Simulation summary

At the r²SCAN with HSE06 band edges level, interstitial H in Cs3LiTi7O16 in P1, #1 (in the growth that favours it most) shows a formation energy with Fermi level in mid gap of -0.19 eV.
At the DFT-HSE06 level, a random solid solution of PbZr0.75Hf0.25O3 in Pbam, #55 shows a calculated band gap with spin-orbit coupling of 3.55 eV and a calculated gap bowing of -0.01 eV.
At the r²SCAN+U level, BaNi4O8 in R-3m, #166 shows an energy above hull of 48 meV/atom and a density of 4.68 g/cm³.
At the DFT-HSE06 level, a random solid solution of InAlN (In content 11.7%) in P6_3mc, #186 shows a calculated band gap of 4.48 eV.
According to DFT-HSE06, the (100) face of Cs2ZnBr4 in Pnma, #62 (Br-terminated, with Cs beneath, from the bulk band edges) has an electron affinity of 1.41 eV.
According to DFT-r2SCAN, the (110) surface of CaVO3 in C2/m (ending in O over V) has a work function of 5.97 eV.
According to r²SCAN with HSE06 band edges, the O self-interstitial in Rh2O3(II)-type Ga2O3 has a zero phonon line (electron capture at charge +1) of 3.05 eV, a relaxation energy (electron capture at charge +1) of 1.06 eV, a mean phonon energy (electron capture at charge +1) of 74 meV, a lower bound on the Huang Rhys factor (electron capture at charge +1) of 14.4, a classical barrier to nonradiative capture (electron capture at charge +1) of 0.94 eV and an emission peak if radiative (electron capture at charge +1) of 1.99 eV.
According to DD-RSH-CAM, P-site S in Ca4AsPO in I4mm, #107 has a transition level above valence band (+1/0) of 2.34 eV and a transition level below conduction band (+1/0) of 0.00 eV.
According to r²SCAN with HSE06 band edges, a Sr vacancy in α-SrCN2 (in the growth that favours it most) (remark: further charges may be stable) has a formation energy with Fermi level in mid gap of 3.77 eV.
At the DFT-HSE06 level, the (110) face of Cd2SnSiAs4 in I-4, #82 (CdSiAs2-terminated, with As beneath, from the bulk band edges) shows an ionization potential of 5.39 eV.
According to DFT-r2SCAN, the (10-10) face of Zr6SnBi2 in P-62m, #189 (Zr-terminated, with Bi beneath) has an outer atoms move out from slab middle (Zr) of -0.33 Å.
At the DFT-r2SCAN level, the (0001) surface of Ti5Ga2C3 in R-3m (ending in Ga over Ti and C) shows a work function of 4.51 eV.
According to DFT-r2SCAN, a Mg–H defect pair (Mg_Hf–H_i) in monoclinic HfO2 has a binding energy (positive if they attract) (Mg_Hf(-2) + H_i(+1) → Mg_Hf–H_i(-1)) of 1.04 eV and a binding energy (positive if they attract) (Mg_Hf(-2) + H_i(-1) → Mg_Hf–H_i(-3)) of -0.26 eV.
At the DFT-r2SCAN level, the (0001) surface of TiFe6Ge6 in P6/mmm (ending in half a plane of Ge over Ge) shows a surface energy of 1.36 J/m2.
According to DFT-r2SCAN, a dilute Sb solute in NiSi2 in Fm-3m (remark: it replaces Si; with a chemical potential of -0.1 eV for the replaced atom) has a heat of solution from its element of 1.98 eV.
According to r²SCAN with HSE06 band edges, O-site F in CuInW2O8 in C2/c, #15 (site 8f at 0.13 0.32 0.1) has an emission width at 300 K (hole capture at charge 0) of 0.40 eV.